First-principles data

Calculations on Sn2Zn2S2TeSe (space group Pm, monoclinic) with r2SCAN+rVV10 yield a volume of 26.2 Å^3/atom.